Computed values

crystal; symmetry; system; method; defect formation energy [eV]
Pt; Fm-3m; neutral H interstitial, 27-atom cell, from the pure elements; DFT-PBEsol; 0.5